Within transition-state theory on rev-vdW-DF2//r2SCAN+rVV10, pentanenitrile adsorbed on amorphous SiO2 surface with an OH density of 4.1 nm⁻² (surface cell area 1.45 nm², p = 10 Pa) (remark: not checked against measurements; one patch of a glass that a learned potential made; the slab has a lower form) is found to have a log10 θ_mol,eq (fractional, non-reactive) at 250 °C of -3.3.